Within r2SCAN on r2SCAN+rVV10 geometries, a slab model of the monoclinic Hf0.5Zr0.5O2 (001) surface (P21/c, free-standing, 6 cation layers) (Hf and Zr in alternate planes, 2×1 cell, bare, doped with 1 La for Hf and 1 F for O per 53 Å² cell, dopants in the second cation layer at the face with the lower vacuum level before doping) (remark: not checked against measurements) is found to have a La incorporation energy from hexagonal La2O3 and HF with monoclinic HfO2 and H2O formed of -0.814 eV per La and a doping-induced shift in the vacuum-level offset (high-E_vac side minus low-E_vac side, as assigned before doping) of -0.59 eV.
Within r2SCAN, an In atom (bonded to 5 O; 3.62 Å from the defect) at an O vacancy (charge +2; the missing O was bonded to 1 Ga and 2 Zn; nearest metals Zn at 2.3 Å, Zn at 2.4 Å, Ga at 2.5 Å, Zn at 2.9 Å and Ga at 3.0 Å) in amorphous 1:3:6 indium-gallium-zinc oxide (remark: not checked against measurements; a learned potential made the glass; without the cell's charged background, about 0.2 eV higher per unit of positive charge; with the core hole its sign may differ) is found to have an initial-state indium 1s core-electron binding energy minus its mean value in the film without defects of 0.26 eV and an initial-state ΔBE(In 1s) vs. the same atom without the defect of 0.04 eV.
Within harmonic transition-state theory on optB88-vdW//rev-vdW-DF2, the decomposition of adsorbed WOF4 to adsorbed WOF3 and adsorbed F on silicon-terminated tetragonal WSi2(112) with 14.5 extra silicon atoms preadsorbed per square nanometer (1.24 nm² cell) (remark: the same calculation in rev-vdW-DF2 missed its lab check on clean surfaces' barriers; an adsorbed state may be short-lived; the search may have missed a lower arrangement of the layer; may be too fast, as any rise to the separated fragments isn't counted) is found to have a log10(k_f/s⁻¹) at 200 °C of 8.9, a log10(k_f/s⁻¹) at 300 °C of 9.5 and a log10(k_f/s⁻¹) at 400 °C of 10.0.
Within rev-vdW-DF2//r2SCAN+rVV10, the etch step *Al + *OH + HF(g) + HF(g) → *Al-F + HF(g) + H2O(g) (HF turning OH into H2O, with a second HF as the proton's relay) on (0001)-oriented α-Al2O3 with a hydroxylated surface containing 15.3 bridged OH groups/nm² (1.37 nm² cell) (remark: not checked against measurements; a surface atom is also pulled from its site) is found to have a reaction energy ΔE = E(separated products) − E(separated reactants) of 1.41 eV and an energy of the adsorbed product state with respect to the separated reactants of -0.58 eV.